Simulation summary

## In5N2Sb3 (space group Cm)
PET-MAD-S 1.6 (machine-learned potential) results
remark: without LO-TO splitting
highest zone-center phonon frequency: 486 cm⁻¹

## Ba2CdSb2 (space group Cmc21)
SevenNet-l3i5 (machine-learned potential) results
remark: without LO-TO splitting
highest zone-center phonon frequency: 114 cm⁻¹